First-principles data

Q: What does r²SCAN+rVV10 give for Dy3Ag6Sn5 [Immm] (remark: 4f moments left out)?
A: The net spin moment is 0.00 μB per atom.

Task: estimate the hybrid DFT (HSE06) result for Hg8Cd7SbO16 [C2/m].
Answer: net spin moment 0.00 μB per atom

Task: estimate the r²SCAN+rVV10 result for SrAg4Ga2 [Cmmm, no. 65].
Answer: net spin moment 0.00 μB per atom

Task: estimate the r²SCAN+U result for Ce2FeO5 [Pnma].
Answer: net spin moment 0.00 μB per atom

Q: What does DFT (r2SCAN) give for Ni8Si [I4/mmm, no. 139]?
A: The net spin moment is 0.44 μB per atom.

Q: What does r²SCANh give for LaRhIn [P-62m, no. 189]?
A: The net spin moment is 0.00 μB per atom.

Q: What does DFT (r2SCAN) give for Gd2SnO5 [Pnma] (remark: the magnetic order is undecided)?
A: The net spin moment is 0.00 μB per atom.

Task: estimate the DFT (r2SCAN) result for Ca3Fe2O7 [Cmc2_1, no. 36] (remark: the magnetic order is undecided).
Answer: net spin moment 0.00 μB per atom

Task: estimate the DFT (r2SCAN) result for ZrWN2 [Pnma, no. 62].
Answer: net spin moment 0.00 μB per atom

Task: estimate the DFT (r2SCAN) result for ZrNi5B2 [C2/m].
Answer: net spin moment 0.00 μB per atom

Q: What does optB86b-vdW give for chalcopyrite BeSnAs2 [I-42d, no. 122]?
A: The net spin moment is 0.00 μB per atom.

Task: estimate the DFT (r2SCAN) result for FeGa4 [Im-3m, no. 229].
Answer: net spin moment 0.37 μB per atom